Calculated properties

compound, space group, case, functional, enthalpy of formation [eV atom⁻¹], experimental value
Ti3.667V1.333Se4, "I4/m, tetragonal", substitutionally disordered alloy, r2SCAN, -1.08, -
W0.762Mo0.238Si2, I4/mmm, random alloy, r2SCAN, -0.35, -
Ca0.25Y0.75Mo6S8, "R-3, rhombohedral", substitutionally disordered alloy, r2SCAN, -1.06, -
rutile-type cobalt fluoride, -, -, r²SCAN+U, -2.36, "formation enthalpy -159 kcal/mol (single crystal, 298 K)"
BP0.892As0.108, "F-43m, cubic", substitutionally disordered alloy, r2SCAN, -0.44, -
SnSe1.889Te0.111, "P-3m1, trigonal", substitutionally disordered alloy, r²SCAN+rVV10, -0.42, -
Lu0.5Sc0.5Ag4, "I4/m, tetragonal", substitutionally disordered alloy, r2SCAN, -0.19, -
InGeTe, R-3m, -, r²SCAN+rVV10, -0.25, -